Calculations on LiBiSb2 in P-3m1 (wavelength: 350, thickness: 10) with PBEsol yield a redness a* of 0.00, a yellowness b* of 1, a chroma C* of 1, a share of sunlight that a flat surface absorbs of 5 %, a transmittance of daylight through a film 10 nm thick of 33 % and a width of the hyperbolic range of photon energy of 0.00 eV.